Benchmark for Na3Li(SO4)2·6H2O (R3c)

Lattice constant a: calculated: PBE0 8.455 Å; revPBE+D3 8.439 Å; RPBE 8.772 Å; r²SCAN 8.362 Å; vdW-DF2 8.525 Å; PBE 8.544 Å; r2SCAN0 8.34 Å; r2SCAN+D4 8.333 Å; vdW-DF-cx 8.455 Å; vdW-DF3-opt2 8.381 Å; HSE06 8.459 Å; PBEsol 8.393 Å; PBE+D3 8.409 Å; LDA 8.187 Å | lab: 8.44 Å
Lattice constant c: calculated: r²SCAN 30 Å; AM05 30.57 Å; PBEsol 30.14 Å; r2SCAN0 29.9 Å; LDA 29.25 Å; PBE 30.7 Å; BEEF-vdW 30.8 Å; PBE0 30.34 Å; rev-vdW-DF2 30.21 Å; r2SCAN+D3 29.81 Å; HSE06+D3 29.84 Å; HSE06 30.34 Å; MS2 30.16 Å; vdW-DF-cx 30.44 Å | lab: 30.19 Å